Crystal  Case  Functional  Remark  Change in the electron barrier on polarization switching (pointing away from the electrode minus toward it) [eV]
short-circuited Mo(110)/Hf0.5Zr0.5O2(001)/Mo(110) capacitor with a polar Pca2_1 film  8 cation planes thick, ordered alloy, bcc Mo strained to fit the film, abrupt single-domain model, polarization counted from cubic fluorite, with 1/2 O added and 1/2 H added for each outermost cation at its top interface, at the bottom electrode  TASK on r²SCAN+rVV10 geometries  the same calculation in r2SCAN+rVV10 missed its lab check; includes any change in the interface's bonding  0.08